| Compound | Case | Method | Remark | Result |
|---|---|---|---|---|
| (2×1)-reconstructed Ge(100) with OH/H-capped dimers (one of each per dimer, every OH on the same side of the row) after OH→F exchange of 0.8 per nm² | reaction OH(surface) + 1/2 F2(g) → F(surface) + 1/2 O2(g) + 1/2 H2(g), simulation cell with a 1.28 nm² cross-section parallel to the surface | HSE06//r2SCAN+rVV10 | r2SCAN+rVV10 missed its lab check on metals | mean differential reaction energy over the range from zero to this coverage -0.58 eV |
| GaN(10-10) terminated by one OH per top Ga and one H per top N, loaded with 2.0 HF/nm² | reaction HF(g) → HF(surface, split or whole), simulation cell with a 0.99 nm² cross-section parallel to the surface | RPBE//r2SCAN+rVV10 | not checked against measurements; a rebuilt layer, which a real surface needn't reach | mean differential reaction energy over the range from zero to this coverage -0.66 eV; coverage-averaged reaction energy, 1.0 nm⁻² → this coverage -0.31 eV |